At the DFT-PBEsol level, carbon on nitrogen's site in a stack of monoclinic HfO2(010) sandwiched between TiN(001) electrodes (site in the electrode's interface layer (interface 1), CN(Ti) = 5, 9.4×10¹³ cm⁻²) (remark: one site in one model; not checked against measurements) shows an energy to form the defect with electrons exchanged at the electrode Fermi level and atoms with graphite and free N2 molecules of 2.22 eV.